crystal  system  functional  bond length from W to the ligand's O on N [Å]  bond length from W to the ligand's carbonyl O [Å]  bond length from W to oxo [Å]
[WO3(C2H3NO2)]2− in water  distorted trigonal bipyramidal, singlet, ligand bound by 1 O on N and 1 carbonyl O; ligand, in any protonation state: acetohydroxamate  B3LYP-D4/C-PCM with no outer waters  2.030  2.156  1.780